Computed values

| crystal | space group | case | theory | remark | result |
|---|---|---|---|---|---|
| HfTa2Ge2Si4 | C222 | (001) surface, 6.7 Å film | WC | doubtful: it includes the strain energy of another functional's geometry | surface energy per unit area 2.67 J m-2 |
| ε-FeSi | P213 | (001) surface, 4.4 Å film | PBE | doubtful: it includes the strain energy of another functional's geometry | surface energy per unit area 2.40 J m-2 |
| H3Li2Rb | P-3m1, no. 164 | - | PBE | - | lattice parameter along the a axis 3.339 Å; lattice parameter c 8.429 Å |
| TiSn<sub>2</sub>S<sub>6</sub> | C2/m | - | PBE+D3(BJ) | - | cell volume per atom 21.2 Å^3/atom |
| TiPtS2Se2 | P-3m1 | Sb substituting for Pt, 1 in 4 | rev-vdW-DF2 | - | ΔE<sub>sub</sub> 0.79 eV |
| beta-Nb2N | P-31m | neutral O interstitial, 27-atom cell | PBE | - | largest displacement magnitude among host-lattice atoms 0.064 Å |
| hexagonal-diamond Ge | P63/mmc | (11-20) surface, 8.0 Å film, hydrogen-capped | PBE | - | E<sub>vac</sub> − E<sub>VBM</sub> 4.59 eV |
| HfIrSi<sub>2</sub>(100) slab | Pmn2<sub>1</sub> | 8.1 Å thick | PBEsol | - | density of states N(E) averaged over approximately E<sub>F</sub> ± 0.2 eV 0.438 states/eV per atom |
| FeNiB<sub>2</sub>(010) slab | Pmc2<sub>1</sub> | 3.9 Å thick | PBEsol | - | mean distance to the closest neighbouring atom 1.858 Å; separation of the film's two opposite outermost atomic planes 2.726 Å; closest atom–atom distance 1.706 Å |
| InAlPAs | R3m | Hg substituting for In, 1 in 7 | PBEsol | - | calculated widest band gap in the vicinity of the Fermi level 1.049 eV; calculated energy separation between the highest filled and lowest empty states 0.000 eV |
| Hf<sub>2</sub>TiSnS<sub>4</sub>Se<sub>4</sub> | Cm | - | PBE+D3(BJ) | - | average distance from Sn to its 6 nearest neighbors 2.653 Å; average distance from Ti to its 6 nearest neighbors 2.527 Å |
| LaRh3B2 | P6/mmm | - | r2SCAN | - | density of states N(E) averaged over approximately E<sub>F</sub> ± 0.4 eV 0.420 states/eV per atom |
| FeCoNi(100) slab | C2/m | 18.1 Å thick | PET-OMat-S (machine-learned potential) | - | surface energy per unit area 1.99 J m-2 |
| CdIn<sub>3</sub>(0001) slab | P6<sub>3</sub>/mmc | 10.8 Å thick | PBE | - | surface energy per unit area 0.30 J m-2 |
| corundum-type In<sub>2</sub>O<sub>3</sub> | - | Ce at the In position (Ce<sub>In</sub>), substitution level 1/12 | PBEsol | - | lattice parameter along the a axis 5.569 Å; lattice parameter c 14.64 Å; doped-site bond distance d<sub>avg</sub>, averaged over the 6 nearest neighbours 2.304 Å; relative variation of the volume per atom 2.517 % |
| Sn<sub>5</sub>SiGe<sub>6</sub> | P3m1 | - | PET-OMat-S (machine-learned potential) | - | C44 26.33 GPa; Poisson's ratio (Hill) 0.236; theoretical Vickers hardness (H<sub>v</sub>, empirical model) 4.523 GPa |
| LiBi | P4/mmm | - | PBEsol | - | K<sub>0</sub> 39 GPa |
| ZrHf<sub>2</sub>CN<sub>2</sub> | C2 | - | MACE-MPA-0 (machine-learned potential) | - | K<sub>0</sub> 282 GPa |
| CdHgSeTe | P3m1 | - | r2SCAN | - | lattice parameter along the a axis 4.504 Å; lattice parameter c 7.367 Å |
| Heusler LiPd<sub>2</sub>Ge(110) slab | - | 8.5 Å thick | WC | - | work function Φ 4.29 eV |
| WMo<sub>2</sub>Si<sub>6</sub>(001) slab | C222 | 19.7 Å thick | PBEsol | - | surface energy per unit area 2.22 J m-2 |
| ordered Ga<sub>0.5</sub>Al<sub>1.5</sub>O<sub>3</sub>(11-20) slab | R-3 | 9.7 Å thick | PBEsol | - | E<sub>vac</sub> − E<sub>VBM</sub> 7.40 eV |
| orthorhombic NiGe(100) slab | - | 10.5 Å thick | LDA | - | work function Φ 4.87 eV |
| AuCuSn<sub>2</sub> | P-6m2 | neutral Sn vacancy (V<sub>Sn</sub>) (next to 6 Au), relative to the pure elements, supercell of 32 atoms | MACE-MPA-0 (machine-learned potential) | - | energy of formation 1.03 eV |